Calculated properties

K4HgP2 in R-3m, no. 166
functional: r2SCAN meta-GGA
formation energy: -0.49 eV atom⁻¹

K2TeI6 in R-3, no. 148
functional: optB88-vdW
formation energy: -1.16 eV atom⁻¹

VTi2SiC4 in P3m1, no. 156
functional: r2SCAN meta-GGA
formation energy: -0.22 eV atom⁻¹

Cs2PdF3I in Amm2, no. 38
functional: DFT (PBEsol)
formation energy: -1.90 eV atom⁻¹